Calculated properties

TaBi2SbO8 in No. 13; DFT (r2SCAN); hole mass (harmonic mean over directions) 0.950 m_e
Bi2Sb2O3 in No. 166; rev-vdW-DF2; volume 20.7 Å³/atom